Simulation summary

Within HSE06 on r2SCAN geometries, an O atom (bonded to 2 In and 3 Zn; 3.84 Å from the defect) at an O vacancy holding one H (charge -1; as H on metal; the missing O was bonded to 2 In and 2 Zn; nearest metals Zn at 1.8 Å, In at 2.3 Å, In at 2.4 Å, Zn at 2.7 Å and Zn at 3.6 Å) in amorphous InZnO_x (In/Zn = 1/5) (remark: such values missed their lab check; a learned potential made the glass; it may ionize in a larger cell; metals trap two of the electrons, and in HSE06 such forms are almost never as stable as charge +1) is found to have a quadrupole coupling C_Q of ¹⁷O of 1.61 MHz.

Within r2SCAN+rVV10, a 5-atom In cluster on bare Ge(100), with buckled dimers (p(2×2)) (unreacted with the surface) (remark: this method missed its lab check; the flat form isn't level) is found to have an energy of the heaped or upright form less the flat-lying form of 0.03 eV.

Within ωB97M-V/SMD//B3LYP-D4, the aqueous cleavage of the Si-N bond of Si(OSiH3)2(NH2)-NHSiH3 (a cluster model of silicon oxynitride) by two HF (3 further explicit waters, etchant at 1 mol/L, its parts already together, associative path) (remark: this method missed its lab check; probably overstates the barrier, as another protonated group would leave first; rough, as its top isn't a saddle; ωB97M-V's Si-N barriers are far below those from measured etch rates) is found to have a Gibbs energy barrier at 25 °C (largest rise from the reactants or any minimum reached first) of 23.9 kJ/mol and a log10 of the Eyring rate per bond in s⁻¹ (25 °C, 1 mol/L of preassociated etchant) of 8.6.

Rh in solid solution in NiSi2 [Fm-3m] (chemical potentials bounded by the elemental phases or spontaneous vacancy formation, competing compounds not considered) was studied in RPBE on r2SCAN geometries (remark: the same calculation in r2SCAN missed its lab check; this route is in doubt), where its equilibrium activation energy of diffusion by Ni vacancies, from its most stable site (Ni-rich) equals 6.41 eV and its equilibrium activation energy of diffusion by Ni vacancies, from its most stable site (Si-rich) equals 4.86 eV.

the reaction Rh(EtCp)(cod)* + O* → Rh(cyclo[C(CHCH3)CHCHCHCH])(cod)* + OH* on Rh(100) (cod: 1,5-cyclooctadiene) was studied in harmonic transition-state theory on rev-vdW-DF2 (remark: this method missed its lab check on barriers; an adsorbate's ring lies on the surface, and has nearly left its metal), where its log10 of the backward rate constant in s⁻¹ (300 °C, per site at unit coverages) equals -11.1.

Within r2SCAN, a vacancy of O next to interstitial H in Cu2O [Pn-3m] (charge -1, C2v symmetry, local vibrational mode: the highest of 2) is found to have a harmonic wavenumber of 1217 cm-1, a harmonic wavenumber (72-site cell, one k-point) of 1262 cm-1 and a harmonic wavenumber (D in place of the defect's H) of 871 cm-1.

Within ωB97X-D3(BJ), the pre-reaction complex of the gas-phase protolysis Nb(CH3)3Cl2 + N2H4 → Nb(NH2NH)(CH3)3Cl + HCl (singlet state) is found to have an entropy at 298 K and 1 bar relative to the separated reactants of -194.0 J/(mol K) and a total Hirshfeld charge on the first reactant's atoms of -0.38 e.

An O atom (bonded to C and Ti, and to Cu of the surface; one of 3 alike) of intact adsorbed Ti(OiPr)4 on adsorbate-free Cu(111) (areal coverage of 0.67 per square nanometer) was studied in r2SCAN ΔSCF on r2SCAN+rVV10 geometries (remark: its lab check passed, but had no case like this), where its core-level O 1s binding energy (from the Fermi level, calibrated to one measured line) equals 531.67 eV.

2H-MoS2 (P63/mmc) with 12.5% of the Mo atoms replaced by Ti (2.3×10²¹ cm⁻³) (layered bulk, periodic neutral impurities, cell held at the host r2SCAN+rVV10 lattice, point group -6m2 at the dopant) was studied in r2SCAN+rVV10 (remark: not checked against measurements), where its mean nearest-neighbor distance of Ti equals 2.396 Å, its displacement of Ti from the lattice site equals 0.00 Å and its mean nearest-neighbor distance of the replaced atom in the undoped host equals 2.405 Å.

Within PBEsol, monolayer PbGeTe2 in the SnS structure, Ge and Te on top, Pb and Te at the bottom (polar input structure, geometry optimized) (remark: not checked against measurements) is found to have a valence band maximum relative to the vacuum above of -4.689 eV and a conduction band minimum relative to the vacuum above of -3.694 eV.

The Al-Al pair (Al_In–Al_In) in c-In2O3 (charge +1, spin 1/2, on the In site with 6 O at a mean 2.18 Å and the In site with 6 O at a mean 2.19 Å, about C1 symmetry, nucleus: In with 6 O at 2.13 to 2.25 Å, 3.88 Å from the atom with the most spin) was studied in HSE06, where its quadrupole coupling eQVzz/h of ¹¹⁵In equals -94.4 MHz, its field-gradient asymmetry η equals 0.22, its net spin on the atom (in its Voronoi cell) equals 0.000 electrons, its net s spin on the atom (in its PAW sphere) equals -0.002 electrons and its net d spin on the atom (in its PAW sphere) equals 0.002 electrons.

Ti substituting for Al at the Σ5 (210)[001] symmetric tilt grain boundary in CsCl-type NiAl (1.36 solute atoms per nm²) was studied in r2SCAN (remark: not checked against measurements), where its segregation energy from the same sort of site in bulk NiAl (negative if bound) (most stable site) equals -0.67 eV.

the reaction HF* → F* + H* on Si-terminated Mo3Si(110) precovered with 17.7 F per nm² (1.35 nm² cell) was studied in harmonic transition-state theory on RPBE//rev-vdW-DF2 (remark: the surface itself rearranges; the barrier may be too high, as the path starts above the reactants' lowest state; the layer rearranges into a higher form than its reference, and a lower one may exist), where its log10 of the forward rate constant in s⁻¹ (200 °C) equals -14.3, its log10 of the forward rate constant in s⁻¹ (300 °C) equals -10.0 and its log10 of the forward rate constant in s⁻¹ (400 °C) equals -6.9.

Within r2SCAN+rVV10, a 2-atom Au cluster on the bare RuAl(110) surface (most stable configuration found, no reaction with the surface) (remark: this method missed its lab check; the program warned about an electronic state; the slab's magnetism may be an artefact) is found to have a binding energy per atom against isolated adatoms (positive if bound) of 0.05 eV, an energy to detach one atom as an isolated adatom of 0.10 eV, an energy per atom relative to the bulk metal of 0.10 eV and a binding energy per atom against free atoms (positive if bound) of 3.72 eV.

An O atom (bonded to 3 In; 2.98 Å from the defect) at interstitial H (charge -1; as H on metal; nearest metals Zn at 1.7 Å, In at 2.0 Å, Zn at 2.5 Å, In at 3.1 Å and In at 3.3 Å) in amorphous InZnO_x (In/Zn = 2/1) was studied in HSE06 on r2SCAN geometries (remark: such values missed their lab check; a learned potential made the glass; usually not the lowest form at this charge; includes a lasting rearrangement of the glass), where its quadrupole coupling C_Q of ¹⁷O equals 3.90 MHz.

Vacancy-assisted Zr migration in ScAl [Pm-3m] (occupying the Sc lattice site, associated with a missing Sc atom) was studied in RPBE on r2SCAN geometries (remark: the same calculation in r2SCAN missed its lab check; the whole cell distorts, so it may depend on the cell's size), where its activation energy of diffusion at a fixed vacancy concentration equals 1.30 eV.

The vacancy-Mg pair (V_Si–Mg_Si) in 4H-SiC [P63mc] (most stable geometry for each charge state) was studied in DD-r2SCAN (remark: the spin is unsure; not checked against measurements), where its lowest principal value of the elastic dipole (positive if it expands the crystal) (charge +1, Fermi level at the valence band top) equals 2.3 eV, its middle principal value of the elastic dipole (positive if it expands the crystal) (charge +1, Fermi level at the valence band top) equals 16.2 eV and its highest principal value of the elastic dipole (positive if it expands the crystal) (charge +1, Fermi level at the valence band top) equals 21.3 eV.

Interstitial Be (Be_i) in V2AlC [P63/mmc] was studied in RPBE on r2SCAN geometries (remark: not checked against measurements), where its solution energy (against bulk Be) equals 1.83 eV.

Within HSE06, a Bi dopant on a B site (Bi_B) in cubic BAs (μ_tot(q = +2) = 0 μB, μ_tot(q = +1) = 1 μB) (remark: such values missed their lab check) is found to have an emission width at 0 K (electron capture at charge +2) of 0.12 eV and an emission width at 0 K (hole capture at charge +1) of 0.12 eV.

Within DD-r2SCAN, the H-vacancy pair (H_i–V_N) in beta-Si3N4 [P63/m] (3-fold Si-coordinated N site, mean distance 1.73 Å, total magnetic moment 1 μB for q = +1 and 0 μB for q = 0, metastable configuration for q = 0) (remark: one charge is never the lowest (negative U)) is found to have a transition level above valence band (+1/0) of 2.45 eV and a transition level below conduction band (+1/0) of 4.50 eV.

Within r2SCAN, an O atom (bonded to 3 Ga; 3.65 Å from the defect) at interstitial H (charge -1; as a hydroxyl; nearest metals Ga at 2.5 Å, Ga at 2.6 Å, In at 2.7 Å, In at 3.2 Å and Ga at 3.2 Å) in amorphous InGaO_x (In/Ga = 1/2) (remark: not checked against measurements; a learned potential made the glass; metals trap two of the electrons, and in HSE06 such forms are almost never as stable as charge +1; without the cell's charged background, about 0.2 eV higher per unit of positive charge; with the core hole its sign may differ) is found to have an initial-state O 1s binding-energy shift (relative to its element's mean in the defect-free film) of 0.21 eV and an initial-state O 1s binding-energy shift (relative to the same atom without the defect) of -0.01 eV.

an N vacancy with added H near the interface of Si3N4 on the polar faces of Al0.25Ga0.75N (1.4 Å into the amorphous Si3N4 from interface 2, the N face, (000-1), of Al0.25Ga0.75N against Si3N4) was studied in HSE06 (remark: one site in one model; a metastable level; this method missed its lab check), where its transition level above valence band of Al0.25Ga0.75N (+1/0) equals 0.71 eV.

the gas-phase oxidative addition RhH(PF3)3 + H2O → RhH2(OH)(PF3)3 was studied in ωB97X-D3(BJ) (remark: a species has a lower, rearranged form), where its Hirshfeld charge on the Rh in the product equals 0.14 e.

AlH(CH3)2(a) → AlH(CH3)(a) + CH3(a) on Al-terminated Al3Ta(110) with 3.6 adsorbed N(CH3)2 per nm² (simulation cell of 1.4 nm² in the surface plane) was studied in optB88-vdW//rev-vdW-DF2 (remark: the same calculation in rev-vdW-DF2 missed its lab check on clean surfaces' barriers; the layer rearranges into a higher form than its reference, and a lower one may exist; any barrier to entering the layer is left out; only an estimate, as no saddle converged), where its energy of the transition state relative to the gas-phase reactant equals -0.83 eV.